Calculated properties

compound; space group; case; functional; ionisation energy [eV]
BaF4H2O2Te (100) surface; Pmn2_1, No. 31; film thickness 16.4 Å; HSE06; 7.87
cubic CaF6Zr (001) surface; Fm-3m, No. 225; film thickness 12.8 Å; HSE03; 10.82